DFT results

r2SCAN with HSE06 band edges predicts that monoclinic Sc2Se2S in C2/m, #12 has a p-type limit of E_F − E_V of 0.31 eV and a depth of the n-type pinning level below E_C of -0.42 eV. r2SCAN+rVV10 with HSE06 band edges predicts that Cd8Te7Se in F-43m has a p-type limit of E_F − E_V of -0.23 eV and a depth of the n-type pinning level below E_C of -0.47 eV. r2SCAN+rVV10 with HSE06 band edges gives rock-salt strontium monoselenide in Fm-3m, #225 a p-type limit of E_F − E_V of -0.61 eV and a depth of the n-type pinning level below E_C of -1.46 eV. r2SCAN with HSE06 band edges predicts that CaAl4O7 in C2/c (remark: only lower bounds) has a p-type limit of E_F − E_V of 1.15 eV and a depth of the n-type pinning level below E_C of -0.29 eV.